{"formula": "PdPt2Au", "sg": "R-3m", "xc": "r²SCAN", "imaginary part of the interband dielectric function at 3 eV": 10, "imaginary part of the interband dielectric function at 5 eV": 4.8}